According to MACE-MPA-0 (machine-learned potential), CdZnSnO₄ (space group #74) has a min. optical phonon freq. at Γ (imag. as negative) of 55.53 cm-1.
At the EAM (force field) level, PtCuAl₂ (space group #10) (remark: doubtful: it relaxed to a cell whose proportions differ from the given one's by over 8%) shows a min. optical phonon freq. at Γ (imag. as negative) of 97.05 cm-1.
According to PET-OMat-S (machine-learned potential), IrRuCo₂ (space group #123) has a min. optical phonon freq. at Γ (imag. as negative) of 133.7 cm-1.
At the DFT (r2SCAN) level, ThCr2Si2-type LaPd₂As₂ shows a min. optical phonon freq. at Γ (imag. as negative) of 35.04 cm-1.
According to PET-OMAD-S (machine-learned potential), CaCdLi₁₀ (space group #191) has a min. optical phonon freq. at Γ (imag. as negative) of -250.8 cm-1.
At the MACE-MPA-0 (machine-learned potential) level, PdPt₃Se₃Te (space group #6) (lattice parameters set to PdPt₃S₃Te values) shows a min. optical phonon freq. at Γ (imag. as negative) of 19.81 cm-1.
At the SevenNet-l3i5 (machine-learned potential) level, HgZnSe2 (space group P3m1) (+2% uniaxial strain along [0001], other dimensions held) shows a min. optical phonon freq. at Γ (imag. as negative) of 35.92 cm-1.
At the DFT-PBEsol level, InN (-0.75% (0001) biaxial strain) shows a min. optical phonon freq. at Γ (imag. as negative) of 81.61 cm-1.
According to MACE-MPA-0 (machine-learned potential), HfSnTe₄ (space group #82) has a min. optical phonon freq. at Γ (imag. as negative) of 33.84 cm-1.
According to rev-vdW-DF2, Li2IrZn (space group F-43m) has a min. optical phonon freq. at Γ (imag. as negative) of 157.3 cm-1.
At the SevenNet-l3i5 (machine-learned potential) level, AlN (space group #225) (uniaxial strain ∥ [111]: +1%) shows a min. optical phonon freq. at Γ (imag. as negative) of 372.1 cm-1.
At the PET-OMat-S (machine-learned potential) level, Cd₂Zn₃S₄Se (space group #160) shows a min. optical phonon freq. at Γ (imag. as negative) of 27.87 cm-1.
At the PET-OMat-S (machine-learned potential) level, Ta₃NbC₄ (space group #65) shows a min. optical phonon freq. at Γ (imag. as negative) of 78.82 cm-1.
At the DFT-PBEsol level, WC-type VC shows a min. optical phonon freq. at Γ (imag. as negative) of 515.4 cm-1.
At the SevenNet-0 (machine-learned potential) level, hcp Ti (biaxially strained by -2.4% in the (0001) plane, cell otherwise fixed) shows a min. optical phonon freq. at Γ (imag. as negative) of 51.70 cm-1.
According to DFT-PBEsol, AlLuO₃ (space group #156) has a min. optical phonon freq. at Γ (imag. as negative) of 128.0 cm-1, an average ε∞ of 3.906, a directionally averaged long-wavelength refractive index of 1.976 and a double refraction (ne − no) of -0.079. When AlLuO3 (Pnma) is measured, the refractive index is 1.94 (298 K, Ce-activated).
At the PET-MAD-S 1.6 (machine-learned potential) level, In₆SbAs₂P₃ (space group #157) (biaxially strained by +2% in the (0001) plane, cell otherwise fixed) shows a min. optical phonon freq. at Γ (imag. as negative) of 49.55 cm-1.
According to SevenNet-l3i5+D3(BJ) (machine-learned potential), SnGeSi₂O₈ (space group #6) has a min. optical phonon freq. at Γ (imag. as negative) of 148.7 cm-1.
According to DFT-PBE, LiCuFBr (space group R3m) has a min. optical phonon freq. at Γ (imag. as negative) of 48.09 cm-1.
According to DFT (LDA), cubic BaF₂ (space group #225) has a min. optical phonon freq. at Γ (imag. as negative) of 203.6 cm-1 and an average ε∞ of 2.458. Experiment gives BaF2 (Fm-3m) an electronic permittivity of 2.16.
According to DFT-PBE, MgZnSe₂ (space group #115) (+1% (100) biaxial strain) has a min. optical phonon freq. at Γ (imag. as negative) of 70.82 cm-1.
According to PET-OMat-S (machine-learned potential), Ga2AlP2N (space group P3m1) has a min. optical phonon freq. at Γ (imag. as negative) of 73.26 cm-1.
At the PET-MAD-S 1.6 (machine-learned potential) level, B2 CoGa (biaxially strained by -4.5% in the (001) plane, cell otherwise fixed) shows a min. optical phonon freq. at Γ (imag. as negative) of 295.8 cm-1.
At the PET-OMat-S (machine-learned potential) level, HfWO5 (space group Pm) shows a min. optical phonon freq. at Γ (imag. as negative) of 16.26 cm-1.